Computed values

Within PET-MAD-S 1.6 (machine-learned potential), MgZnO2 in Pmn21 is found to have an atomic volume of 11.8 Å³ per atom.
Within PET-OMAD-S (machine-learned potential), Sc4AlN5 in I4/mmm is found to have an atomic volume of 10.7 Å³ per atom.
AlB7N6P2 in Cm (at 3 GPa) was studied in PET-MAD-S 1.6+D3(BJ) (machine-learned potential), where its atomic volume equals 10.1 Å³ per atom.
monoclinic Cs6ZnSnS6 in Cm was studied in DFT-PBEsol, where its atomic volume equals 35.4 Å³ per atom.